Simulation summary

r2SCAN+SOC run on CaPdCuGa [R3m], (11-20) surface, 12.8 Å film finished: electron work function = 3.9 eV
HISS run on AlCu₄, thin (110)-oriented layer, ~12 Å thick ({210} of the parent cubic lattice) finished: electron work function = 4.2 eV
DFT (r2SCAN) run on HfSn2S6, Ga substituting for Sn in a sheet, 1 in 8 finished: electron work function = 7.2 eV
DFT (r2SCAN) run on CdSn4Te5 [I4/m], (100) surface, 14.8 Å film finished: electron work function = 4.2 eV
HSEsol+SOC run on orthorhombic MoPt₂ (100) [Immm], 9.6 Å thick layer finished: electron work function = 4.8 eV
DFT (r2SCAN) run on tetragonal CaCo₂PSi (100) [I4mm], 3.8 Å thick layer finished: electron work function = 4.0 eV
hybrid DFT (HSE06) run on cubic AuLaSn (110) [F4̄3m], 12.2 Å thick layer finished: electron work function = 3.5 eV
r2SCAN+SOC run on monoclinic Ga₂Ge₄La₃ (010) [C2/m], 8.5 Å thick layer finished: electron work function = 3.7 eV
r2SCAN+rVV10 run on Mg2PdSn2 [I41/amd], (101) surface, 9.1 Å film finished: electron work function = 3.9 eV
HISS run on Ge6SiC [R3m], (11-20) surface, 5.7 Å film (remark: doubtful: this k-mesh is coarse for a metal) finished: electron work function = 4.9 eV
DFT (PBEsol) run on hexagonal Cu₃Ga₃Pd (0001) [P6₃/m], 6.3 Å thick layer finished: electron work function = 4.6 eV
DFT (r2SCAN) run on tetragonal Mn₂NbV (110) [P4/mmm], 8.3 Å thick layer (remark: doubtful) finished: electron work function = 4.4 eV